DFT results

reaction chd* → cyclo[CH2CHCHCHCHCH]* + H* on Ir(111) precovered with 2.5 Me-amd per nm², 1.61 nm² cell, Me-amd: N,N'-dimethylacetamidinate, chd: 1,3-cyclohexadiene by RPBE//rev-vdW-DF2 (remark: the clean surface's cell may differ in width) → energy of the transition state less that on the clean surface, both relative to the gas 2.15 eV
P adlayer on the Rh(100) surface, supercell area of 1.16 nm² by rev-vdW-DF2 → mean formation energy per adsorbate (0.9 per nm², against PH3(g) and H2(g)) -2.98 eV, mean formation energy per adsorbate (2.6 per nm², against PH3(g) and H2(g)) -2.98 eV, mean formation energy per adsorbate (5.2 per nm², against PH3(g) and H2(g)) -2.90 eV, mean formation energy per adsorbate (6.0 per nm², against PH3(g) and H2(g)) -2.87 eV, mean formation energy per adsorbate (7.7 per nm², against PH3(g) and H2(g)) -2.60 eV, mean formation energy per adsorbate (8.6 per nm², against PH3(g) and H2(g)) -2.39 eV
4H-silicon carbide, Si monovacancy complexed with O in an interstitial position, Si_h site, net magnetic moment 1 μB when the charge is +1 and 0 μB when it is 0 by DD-r2SCAN (remark: the same atoms are lower as another defect; the spin is unsure; may be a broken-symmetry spin state; the carrier changes its orbital on the way; such barriers missed their lab check, and real ones can be far lower) → classical capture barrier from the configuration-coordinate curves (hole capture at charge 0) 0.12 eV
wurtzite aluminum nitride, substitutional Ga on the Al site complexed with substitutional Li on the Al site, charge -1, spin 1/2, about Cs symmetry, nucleus: N with 3 Al at 1.82 to 1.84 Å and 1 Li at 1.95 Å, 3.36 Å from the atom with the most spin by DD-PBE0 on HSE06 geometries → isotropic ¹⁴N hyperfine coupling a 1.57 MHz, axial ¹⁴N hyperfine coupling b (A∥ = a + 2b) 1.24 MHz, quadrupole coupling eQVzz/h of ¹⁴N -0.62 MHz, net spin on the atom (in its Voronoi cell) 0.022 electrons
fluorine-passivated α-Al₂O₃(0001) with 10.2 fluorine atoms per nm², top Al atom (originally bonded to 3 F and 3 O) carrying 2 py (py = pyridine), rebuilt surface structure, A_cell = 1.37 nm² by r2SCAN+rVV10 (remark: a state may be metastable; the surface has many rebuilt forms, and lower ones may exist) → outward displacement of the Al atom 0.92 Å
non-crystalline In-Zn oxide of metal composition In:Zn = 2:1, O atom (bonded to 3 In and 1 Zn; 3.96 Å from the defect) at interstitial H (charge -1; as H on metal; nearest metals In at 1.9 Å, In at 1.9 Å, In at 2.5 Å, In at 3.1 Å and In at 3.4 Å) by DFT-r2SCAN (remark: not checked against measurements; a learned potential made the glass; the structure isn't a minimum in HSE06; usually not the lowest form at this charge; includes a lasting rearrangement of the glass; without the cell's charged background, about 0.2 eV higher per unit of positive charge; with the core hole its sign may differ) → initial-state O 1s binding-energy shift (relative to its element's mean in the defect-free film) -0.12 eV, initial-state O 1s binding-energy shift (relative to the same atom without the defect) 0.05 eV
the reaction Ni(CH3N(CH3)CH2C(CH3)O)(dmap)* → Ni(dmap)* + CH3N(CH3)CH2C(CH3)O* on Ni/Si-terminated NiSi(010) (axes b < a < c), dmap: 1-dimethylamino-2-propoxide by harmonic transition-state theory on RPBE//rev-vdW-DF2 (remark: the saddle has no imaginary mode on a rigid slab; the surface itself rearranges; may include a sideways shift of the top layer, which this method favours; an earlier saddle may be higher) → log10 of the forward rate constant in s⁻¹ (200 °C) 13.0, log10 of the forward rate constant in s⁻¹ (300 °C) 13.1, log10 of the forward rate constant in s⁻¹ (400 °C) 13.1
ordered Hf₀.₅Zr₀.₅O₂ [Pc, monoclinic], substitutional Sb on the Hf site, total magnetization (μB): 0 for q = -3, 1 for q = -4, metastable minimum for q = -4 by DD-r2SCAN (remark: one charge is never the lowest (negative U); the same atoms are lower as another defect) → mass-weighted displacement ΔQ between the charge states (-3/-4) 4.23 amu^½ Å, largest displacement of an atom between the charge states (-3/-4) 0.27 Å
TS1 in water for HF, accompanied by HCl, cleaving the Si-N bond of Si(NHSiH₃)(OH)₂-NHSiH₃ (cluster model for silicon nitride), 3 further explicit waters, etchant at 1 mol/L, its parts already together, associative path; at this point: Si-F forms and 3 H transfers by B3LYP-D4/C-PCM → Si-N distance (bond to the leaving group) 1.847 Å, magnitude of the imaginary frequency 165 cm-1, Si-F distance (forming bond) 2.426 Å, angle between the forming bond and the bond to the leaving group 175 degrees
rutile germanium dioxide [P4₂/mnm, tetragonal], substitutional Fe on the Ge site, charge 0, spin 1, about D2h symmetry, nucleus: Fe with 6 O at 1.87 to 1.88 Å, part of the defect and with the most spin by DFT-HSE06 (remark: transition-metal guests' couplings missed their lab check; the orbital term is left out, and may be large) → principal ⁵⁷Fe hyperfine value (smallest in size) 7.81 MHz, principal ⁵⁷Fe hyperfine value (middle in size) -27.0 MHz, principal ⁵⁷Fe hyperfine value (largest in size) -28.0 MHz, core-polarization part of the isotropic ⁵⁷Fe hyperfine coupling -32.7 MHz
Cr at the (21-31) twin boundary in hcp Ru, area per solute atom of 0.93 nm² by DFT-r2SCAN (remark: only its sign was checked against measurements; the host has moments that may be an artifact) → Rice-Wang change in the work of separation per solute atom (negative if embrittling) (solute at its most stable site on either fracture surface) -0.45 eV, change in the work of separation per area (solute at its most stable site on either fracture surface) -0.08 J/m²
bare (001) facet of the β polymorph of Mo₂N, ordered monolayer of the carboxylic acid C19H38O2 (R-COOH → RCOO* + ½ H2, R = octadecyl) by r2SCAN+rVV10 on rev-vdW-DF2 geometries (remark: not checked against measurements; r2SCAN+rVV10's magnetism here may be an artefact; the uncoated surface has a lower, rebuilt form; a small difference, which magnifies errors) → reaction energy per added molecule (on going from 3.69 to 5.54 per nm², negative if favourable) -4.2 eV
reaction Ti(CH3CH(CH3)O)2* + H* → Ti(CH3CH(CH3)O)* + CH3CH(CH3)OH* on Si/Ti-terminated C54-TiSi2(131) (axes a < b < c) by rev-vdW-DF2 (remark: this method puts whole depositions too far uphill) → reaction energy (each species adsorbed separately) 1.72 eV
non-crystalline Ga-Zn oxide of metal composition Ga:Zn = 2:1, Ga atom (bonded to 4 O; to 5 O without the defect; 3.34 Å from the defect) at interstitial H (charge +1; as a hydroxyl; nearest metals Ga at 2.4 Å, Zn at 2.4 Å, Ga at 2.6 Å, Ga at 3.1 Å and Ga at 3.3 Å) by DFT-r2SCAN (remark: not checked against measurements; a learned potential made the glass; without the cell's charged background, about 0.2 eV higher per unit of positive charge; with the core hole its sign may differ) → initial-state Ga 1s binding-energy shift (relative to its element's mean in the defect-free film) 0.60 eV, initial-state Ga 1s binding-energy shift (relative to the same atom without the defect) 0.34 eV
non-crystalline In-Ga oxide of metal composition In:Ga = 1:5, O atom (bonded to 3 Ga; 3.65 Å from the defect) at an O vacancy (charge +2; the missing O was bonded to 1 In and 2 Ga; nearest metals Ga at 1.7 Å, Ga at 2.3 Å, In at 2.5 Å, Ga at 3.0 Å and Ga at 3.2 Å) by HSE06 on r2SCAN geometries (remark: such values missed their lab check; a learned potential made the glass) → quadrupole coupling C_Q of ¹⁷O 6.32 MHz
c-ZrO₂ (111) slab in vacuum (Fm-3m, 5 cation layers), 2 O replaced by NH on each surface per 45 Å² cell by r2SCAN+rVV10 (remark: not checked against measurements; the film left that phase as it relaxed, and what it became depends on the search; the bare film was held to its symmetry) → energy change from the bare film (per O replaced by NH, taking up NH3 and giving off H2O, negative if favorable) 0.845 eV